Calculated properties

Sc23CuSe24S24 (space group P1, triclinic); r²SCAN; density: 4.02 g/cm³; energy above competing phases: 86 meV/atom
Ge2WO2F6 (space group Pc, monoclinic); r2SCAN+rVV10; density: 4.96 g/cm³; energy above competing phases: 20 meV/atom; cohesive energy: 4.90 eV/atom
RhPb15S32 (space group C2, monoclinic); HSE; density: 6.14 g/cm³
ZrSn3O8 (space group P2/m); r²SCAN; density: 6.47 g/cm³; energy above competing phases: 20 meV/atom; cohesive energy: 5.50 eV/atom